Simulation summary

Q: What does MACE-MPA-0 (machine-learned potential) give for LaHfPd2Ga2 (P-3m1) (remark: without LO-TO splitting)?
A: The highest Γ-point phonon frequency is 192 cm-1.

Q: What does PET-OMAD-S (machine-learned potential) give for YTaN2 (R-3m)?
A: The average volume per atom is 11.9 Å³/atom.

Q: What does PET-OMat-S (machine-learned potential) give for Y3Ru2In (P4/mmm)?
A: The VRH shear modulus G is 38.38 GPa, the modulus of elasticity (Hill average) is 99.73 GPa, the elastic stiffness constant C11 is 155.7 GPa, the elastic stiffness constant C12 is 58.77 GPa, the elastic stiffness constant C13 is 49.83 GPa and the elastic stiffness constant C33 is 123.0 GPa.

Task: estimate the SCAN+rVV10 result for CaAg2S2 (P-3m1).
Answer: average volume per atom 20.4 Å³/atom

Task: estimate the SG4 result for Ba2ZnAu (P3m1) (remark: doubtful: it includes the strain energy of another functional's geometry).
Answer: E_f -0.23 eV atom⁻¹

Task: estimate the r2SCAN+rVV10 result for CsLiGeF6 (P312).
Answer: E_f -3.00 eV atom⁻¹

Q: What does r2SCAN+SOC give for Cd4ZnS5 (I-4m2)?
A: The average volume per atom is 24.1 Å³/atom.

Q: What does evGW@r2SCAN give for chalcopyrite CuBSe2?
A: The calculated E_gap is 2.20 eV.

Task: estimate the PET-OMat-S (machine-learned potential) result for Cu2GeSTe2 (Imm2) (+1.5% uniaxial strain along [001]).
Answer: lowest q = 0 optical phonon frequency ν_opt (minus sign if imaginary) 52.34 cm-1

Task: estimate the DFT-LDA result for RbCO3 (R-3c).
Answer: elastic stiffness constant C44 9.40 GPa, νH 0.364, polycrystalline longitudinal elastic wave velocity vl 2.994 km s⁻¹, transverse elastic wave velocity in the polycrystal 1.385 km s⁻¹ and θD^el 176.3 K

Q: What does PET-OMat-S+D3(BJ) (machine-learned potential) give for CuGa3As2Te2 (P-4m2)?
A: The average volume per atom is 24.9 Å³/atom.

Q: What does TASK give for ordered Cd0.2Zn0.8Te0.8S0.2 (I-4)?
A: The effective mass of electrons is 0.15 mₑ.